We ran PET-OMat-S (machine-learned potential) on Ni6PdMn (space group P4/mmm, No. 123) and found that its modulus of rigidity (Hill average) is 82.07 GPa, its Hill Young's modulus E_H is 213.4 GPa, its stiffness matrix element C11 is 240.6 GPa, its stiffness matrix element C12 is 152.1 GPa, its stiffness matrix element C13 is 142.6 GPa and its stiffness matrix element C33 is 244.7 GPa.

We ran r²SCAN on Sn2GeSiO8 (space group Pmmm, No. 47) (-1% equibiaxial strain in (100)) and found that its largest Si–ligand distance in the first coordination shell is 1.905 Å and its (100) out-of-plane strain is 0.732 %.

When In3Lu (space group Pm-3m, No. 221) is calculated with GGA-PBE (remark: doubtful), the mean carrier speed at the Fermi energy is 7.616 10⁵ m/s.

When 4H-SnSe2 is calculated with HSEsol, the calculated direct band gap is 1.095 eV. Experiment gives SnSe2 (phase not stated) a smallest direct gap of 1.97 eV (single crystal, 77 K, allowed direct transitions, n-type, optical absorption).

When Ti2ZrPb3O9 (space group Pm, No. 6) (-1.5% axial strain in the [010] direction) is calculated with GGA-PBE (remark: doubtful), the harmonic mean of the directional hole effective masses is 0.524 m_e.

We ran GGA-PBE on ZnCdSi (space group P-6m2, No. 187) (remark: doubtful) and found that its unit-cell parameter c is 11.42 Å.

When SnMg2SiN4 (space group C2, No. 5) is calculated with GGA-PBE, the calculated bandgap is 2.08 eV.

When a 2D sheet of GeSiCS is calculated with HSE (remark: doubtful), the ionization energy is 3.95 eV.

We ran PET-MAD-S 1.6 (machine-learned potential) on Zn2GeSiN4 (space group Pc, No. 7) (+1.5% equibiaxial strain in (010)) and found that its E(ε) − E(0) is 5.820 meV per atom and its mean in-plane stress σ_∥ (positive = tensile) is 5.737 GPa.

We ran DFT-LDA on Ga2AlSb3 (space group P3m1) and found that its mean atomic volume is 28.1 Å³ per atom.

When Ge2ZrTiO6 (space group R3m, No. 160) (-2.4% axial strain in the [0001] direction) is calculated with HSE, the calculated direct band gap is 3.802 eV.

When KI (space group Fm-3m) (at 4 GPa) is calculated with HSE06@PBE, the calculated bandgap is 5.37 eV. Experimentally, KI (B1 (NaCl-type), Fm-3m) at ambient pressure has a band gap of 6.2 eV.